DFT results

[r2SCAN meta-GGA] Sc3Pd2Al3Si (space group P-62m): states at the Fermi level per eV per atom of its element (Sc 3d) = 0.51, states at the Fermi level per eV per atom of its element (Pd 4d) = 0.097, states at the Fermi level per eV per atom of its element (Al 3p) = 0.21, states at the Fermi level per eV per atom of its element (Si 3p) = 0.081
[r2SCAN meta-GGA] Ag4ZnIn (space group P4/mmm): states at the Fermi level per eV per atom of its element (Ag 4d) = 0.040, states at the Fermi level per eV per atom of its element (Zn 3d) = 0.004, states at the Fermi level per eV per atom of its element (In 5s) = 0.11, states at the Fermi level per eV per atom of its element (In 5p) = 0.37
[r2SCAN meta-GGA] MnAgAuAl (space group F-43m, no. 216): states at the Fermi level per eV per atom of its element (Mn 3d) = 0.49, states at the Fermi level per eV per atom of its element (Ag 4d) = 0.059, states at the Fermi level per eV per atom of its element (Au 5d) = 0.083, states at the Fermi level per eV per atom of its element (Al 3p) = 0.40
[r2SCAN meta-GGA] Ba3ZnGa4 (space group Pmmn, no. 59): states at the Fermi level per eV per atom of its element (Ba 5d) = 0.44, states at the Fermi level per eV per atom of its element (Zn 3d) = 0.005, states at the Fermi level per eV per atom of its element (Ga 4s) = 0.027, states at the Fermi level per eV per atom of its element (Ga 4p) = 0.31
[r2SCAN meta-GGA] La5Sn3N (space group P63/mcm, no. 193): states at the Fermi level per eV per atom of its element (La 5d) = 0.27, states at the Fermi level per eV per atom of its element (La 4f) = 0.020, states at the Fermi level per eV per atom of its element (Sn 5s) = 0.004, states at the Fermi level per eV per atom of its element (Sn 5p) = 0.20, states at the Fermi level per eV per atom of its element (N 2p) = 0.026
[r2SCAN meta-GGA] Sc11Mg9Ni4 (space group Cmmm): states at the Fermi level per eV per atom of its element (Sc 3d) = 1.34, states at the Fermi level per eV per atom of its element (Ni 3d) = 0.27
[r2SCAN meta-GGA] Hf3Fe8Ga (space group R3m, no. 160): states at the Fermi level per eV per atom of its element (Hf 5d) = 0.40, states at the Fermi level per eV per atom of its element (Fe 3d) = 0.45, states at the Fermi level per eV per atom of its element (Ga 4s) = 0.035, states at the Fermi level per eV per atom of its element (Ga 4p) = 0.28
[r2SCAN meta-GGA] ScTiFeCo (space group F-43m): states at the Fermi level per eV per atom of its element (Sc 3d) = 0.14, states at the Fermi level per eV per atom of its element (Ti 3d) = 0.24, states at the Fermi level per eV per atom of its element (Fe 3d) = 0.28, states at the Fermi level per eV per atom of its element (Co 3d) = 0.11